wurtzite GaN with 25% Zn and 25% Sn on the cation sublattice (stress-free, one quasi-random Ga24Zn12Sn12N48 cell) was studied in r²SCAN+rVV10 (remark: the gap is narrow, which makes responses unsure), where its mean Born effective charge of N (perpendicular to c) equals -2.67 e and its mean Born effective charge of N (along c) equals -2.83 e.